First-principles data

| crystal | system | method | minimum bond length d_min(Si–Cl) [Å] | largest bond distance r(Si–Cl) [Å] | minimum bond length d_min(Si–O) [Å] | largest bond distance r(Si–O) [Å] |
|---|---|---|---|---|---|---|
| gaseous (SiCl3)2O⁻ | doublet, anion of: hexachlorodisiloxane | ωB97X-D3(BJ) | 2.037 | 2.262 | 1.581 | 1.686 |